r2SCAN meta-GGA predicts that the (011) surface of AgRh2F7 [Imma] (remark: may be polar) has an E$_{surf}$ of 0.71 J/m². r²SCAN+rVV10 predicts that a (21-30)-oriented surface of 6H-silicon carbide has an E$_{surf}$ of 3.53 J/m². As measured, SiC (phase not stated) has a mean surface energy of 2.8 J/m² (ceramic). r²SCAN+U+rVV10 predicts that the (11-2) surface of TaMo2O8 [Cm] has an E$_{surf}$ of 0.64 J/m². r2SCAN meta-GGA predicts that a (001)-oriented surface of RbMnZnAs$_{2}$ (rubidium manganese zinc arsenide) [I-4m2, No. 119] has an E$_{surf}$ of 0.32 J/m². r²SCAN+rVV10 gives a (21-30)-oriented surface of ordered In$_{0.875}$Al$_{0.125}$As [P3m1, No. 156] an E$_{surf}$ of 0.66 J/m². r²SCAN+rVV10 predicts that the (001) surface of FeB-type LaSi [Pnma] has an E$_{surf}$ of 1.13 J/m². r2SCAN meta-GGA gives a (30-31)-oriented surface of Al$_{3}$SbTe$_{6}$ [P-31c, No. 163] an E$_{surf}$ of 0.20 J/m². r2SCAN meta-GGA gives the (10-10) surface of NdCo3Si2 [P6/mmm] (ISPIN = 1) an E$_{surf}$ of 2.31 J/m².